Calculated properties

the reaction MoO2F2* → MoOF2* + O* on Mo(110) precovered with 23.2 B per nm², 1.12 nm² cell by RPBE//rev-vdW-DF2 => barrier height from the adsorbed reactant to the transition state 0.60 eV
reaction Rh(EtCp)(cod)* → Rh(cyclo[C(CHCH3)CHCHCHCH])(cod)* + H* on Rh(211) precovered with 7.9 O per nm², 1.78 nm² cell, cod: 1,5-cyclooctadiene by rev-vdW-DF2 (remark: this method missed its lab check on clean surfaces' barriers; the barrier may be too high, as the path starts above the reactants' lowest state; the surface itself rearranges; the layer rearranges into a higher form than its reference, and a lower one may exist) => barrier height from the adsorbed reactant to the transition state 1.44 eV
the reaction CH3C(CH2)CH3* → CH3C(CH2)CH2* + H* on Al-terminated Ni2Al3(10-11) by optB88-vdW//rev-vdW-DF2 (remark: the same calculation in rev-vdW-DF2 missed its lab check) => barrier height from the adsorbed reactant to the transition state 1.18 eV, ETS relative to the gas-phase reactant -0.37 eV
HCHO(ads) → CH2(ads) + O(ads) on Ru(0001) with 1.3 nm⁻² of preadsorbed 2,4-dimethylpentadienyl, 1.59 nm² cell, dmpd: 2,4-dimethylpentadienyl by rev-vdW-DF2 (remark: this method missed its lab check on clean surfaces' barriers) => barrier height from the adsorbed reactant to the transition state 1.09 eV, reverse barrier height, Eb,rev, from products at infinite separation on the surface 2.10 eV
reaction CoCp(CO)2* → Co(CO)2* + (Cp)* on Si-terminated CoSi2(111) precovered with 8.1 H per nm², slab area 1.49 × 10⁻¹⁴ cm² per cell by rev-vdW-DF2 (remark: this method missed its lab check on clean surfaces' barriers; the layer has a lower arrangement that the search missed; DFT didn't follow the whole path) => barrier height from the adsorbed reactant to the transition state 0.70 eV, ETS relative to the gas-phase reactant -0.68 eV
reaction HfH(NH2)CpCl* → HfH(NH2)Cl* + (Cp)* on Hf/N-terminated HfN(100) by rev-vdW-DF2 (remark: this method missed its lab check) => barrier height from the adsorbed reactant to the transition state 1.89 eV
CF3C(O)CHC(CF)O(ads) → CF2C(O)CHC(CF)O(ads) + F(ads) on Al/Cu-terminated θ-CuAl2(101) by r²SCAN+rVV10//rev-vdW-DF2 (remark: the same calculation in rev-vdW-DF2 missed its lab check) => barrier height from the adsorbed reactant to the transition state 0.71 eV
dissociation of Ir(acac)3* into Ir(acac)2* and acac* on Ir(211) with 5.5 preadsorbed H atoms per nm², 1.82 nm² cell, acac: acetylacetonate by RPBE//rev-vdW-DF2 (remark: DFT didn't follow the whole path; the reactant is unbound in this method, so this means little) => barrier height from the adsorbed reactant to the transition state 1.52 eV